In₀.₁₈₇₅Al₀.₁₂₅Ga₀.₆₈₇₅As/In₀.₁₂₅Ga₀.₈₇₅As interface, strained to GaAs (001) by HSE06+SOC -> electron barrier from the first layer into the second -0.0940 eV, hole barrier from the first layer into the second -0.0461 eV, calculated first layer's gap 1.23 eV, calculated second layer's gap 1.09 eV
tetragonal Bi₂O₂Se(112) with a high-temperature BaSiO₃(001) overlayer by r2SCAN+rVV10 with HSE06 band edges -> valence offset (film less substrate) -2.21 eV, conduction offset (film less substrate) 3.30 eV
tetragonal CaHCl(001)/orthorhombic PrScO₃(100) by r2SCAN+rVV10 -> work of separation 0.417 J/m², shortest distance across 2.32 Å, interface dipole 0.132 eV
face-centered cubic Th(100)/B1 MgO(100) by r2SCAN+rVV10 (remark: this method failed a lab check: work of separation) -> work of separation 0.693 J/m²
Al₀.₁₈₇₅Ga₀.₈₁₂₅N/In₀.₁₂₅Ga₀.₈₇₅N interface, strained to Al₀.₁₈₇₅Ga₀.₈₁₂₅N (0001) by HSE06+SOC -> electron barrier from the first layer into the second -0.576 eV, calculated first layer's gap 3.60 eV, calculated second layer's gap 2.73 eV
cubic TmAu(110)/spinel ZnCr₂O₄(110) by r2SCAN+rVV10 -> shortest distance across 2.05 Å, interface dipole -0.913 eV
Fm-3m Pt(111) on Fm-3m Li2Te(111) by r2SCAN+rVV10 (remark: this method failed a lab check: work of separation) -> work of separation 1.22 J/m²
Cu host with K solute at T = 600 K by r²SCAN -> free energy of segregation to grain boundaries -1.81 eV, segregation energy at the deepest site -1.99 eV, volume added per dissolved atom 16.7 Å³
Cmcm HfGe2(010) on Pm-3m SrTiO3(100) by r2SCAN+rVV10 (remark: this method failed a lab check: work of separation) -> work of separation 2.35 J/m²
N₃NaSi₂ [P3₁, trigonal] by HSE -> calculated least direct gap 5.59 eV
P63/mmc InGaO3(0001) on P-62m SrP(10-10) by r2SCAN+rVV10 -> work of separation 1.60 J/m², shortest distance across 2.29 Å, interface dipole 1.34 eV
cubic LaS(100)/orthorhombic CoGe₂(110) by r2SCAN+rVV10 -> shortest distance across 2.20 Å, contact potential -2.51 eV
TiO₂(101) (anatase structure) with an Ir(001) overlayer by r2SCAN+rVV10 (remark: this method failed a lab check: a work of adhesion's change between two substrates) -> work of separation 1.39 J/m², work of adhesion (at most twice the metal's surface energy) 1.39 J/m², contact angle 128 degrees
Ho3Pt2Al4 [P-6] by GGA-PBEsol -> bulk modulus 106 GPa
F-43m CdS(110) on Fm-3m NaBr(110), fit 2 by r2SCAN+rVV10 -> work of separation 0.683 J/m², shortest distance across 2.77 Å, interface dipole 0.829 eV
2D heterostructure InSe/In2Se3-tet by r2SCAN+rVV10 -> binding energy 11.5 meV/Å², spacing 3.51 Å, interface dipole 0.00946 eV
face-centered cubic Rh(111)/body-centered cubic W(110), coincidence cell 2 by r2SCAN+rVV10 -> work of separation 5.95 J/m², shortest distance across 2.44 Å, contact potential 0.295 eV
cubic LiBr(100)/cubic GaP(100) by r2SCAN+rVV10 -> work of separation 0.541 J/m², shortest distance across 2.67 Å, interface dipole -0.575 eV
2D heterostructure ZrSeS/Mo₀.₅W₀.₅Se₂ by r2SCAN+rVV10 -> binding energy 15.6 meV/Å², spacing 3.40 Å, interface dipole 0.0921 eV
a-Lu₀.₆P₀.₄O₁.₉ on 4H-SiC by dielectric-dependent PBE0 (remark: a learned potential made the glass) -> calculated insulator gap 7.53 eV
single-layer GaS/Pt(111) interface by r2SCAN+rVV10 with HSE06 band edges (remark: this method failed a lab check: a barrier's change between two contacts, against spectra) -> electron barrier 1.10 eV, hole barrier 2.17 eV
La3MnN5 [I4/mcm] by r²SCAN -> volume 15 Å³ per atom
face-centered cubic Pt(111)/tetragonal SnO₂(101) by r2SCAN+rVV10 (remark: this method failed a lab check: work of separation) -> work of separation 2.29 J/m²
Na₀.₅Ag₀.₅TaO₃/NaTaO₃ interface, strained to KTaO₃ (001) by a dielectric-dependent hybrid+SOC (remark: this method failed a lab check: barrier for electrons) -> electron barrier from the first layer into the second 0.0492 eV
cubic Mg₂Ge(110) with a β-Li₃Sb(110) overlayer, coincidence cell 2 by r2SCAN+rVV10 with HSE06 band edges -> valence offset (film less substrate) -0.143 eV, conduction offset (film less substrate) 0.465 eV
full-Heusler Co₂FeAl(110)/cubic SrTiO₃(110) by r2SCAN+rVV10 -> shortest distance across 1.89 Å, interface dipole 0.840 eV
Fm-3m NaF(100) on F-43m CdTe(100) by r2SCAN+rVV10 -> work of separation 0.312 J/m², shortest distance across 2.38 Å, interface dipole -1.36 eV
tetragonal YPO₄(100) with an orthorhombic CaSO₄(100) overlayer by r2SCAN+rVV10 with HSE06 band edges -> valence offset (film less substrate) -0.391 eV, conduction offset (film less substrate) -0.0443 eV
Fm-3m Au(111) on Fm-3m ScB12(111) by r2SCAN+rVV10 -> work of separation 2.82 J/m², shortest distance across 2.17 Å, contact potential 0.0450 eV
BiI3 on WSi2N4 by r2SCAN+rVV10 with HSE06 band edges -> electron barrier from the lower sheet into the upper -1.70 eV
single-layer BiOCl/Pb(111) interface by r2SCAN+rVV10 -> unrelaxed work of separation 0.294 J/m², spacing 3.34 Å, work function of the contact 3.80 eV, change of vacuum level on adding the sheet 0.525 eV
orthorhombic Sc₂Se₃(001) with a double perovskite Ca₃WO₆(010) overlayer by r2SCAN+rVV10 with HSE06 band edges -> valence offset (film less substrate) -2.12 eV, conduction offset (film less substrate) 1.25 eV